DFT results

Compound  Space group  System  Theory  Remark  Substitutional energy [eV]
Bi2Sb2STe5  #8  Se-for-Te substitution (site 5 of 5), 1 in 15  r²SCAN+D3(BJ)  doubtful  -0.11